t-Hf$_{0.5}$Zr$_{0.5}$O$_2$ (101) slab in vacuum (P42/nmc, 5 cation layers), Miller indices referred to a 3.6 × 3.6 × 5.2 Å cell, alternating Hf and Zr planes, 1 HF adsorbed per 45 Å² cell on each surface | r2SCAN+rVV10 (remark: not checked against measurements; sensitive to the arrangement of H) | average bond length of OH bonded to 2 cations on the surface with the lower vacuum level: 2.25 Å | average Bader charge q(OH) at sites with 2 nearest-neighbour cations on the face of lower vacuum level: -0.70 e